Crystal & Symmetry & Functional & Result \\
\hline
platinum rhodium telluride PtRhTe$_3$ & R-3m, No. 166 & r2SCAN+rVV10 & NN Pt–Te separation 2.60 Å; NN Rh–Te separation 2.64 Å \\
MnSe & R-3m & r2SCAN & NN Mn–Se separation 2.70 Å \\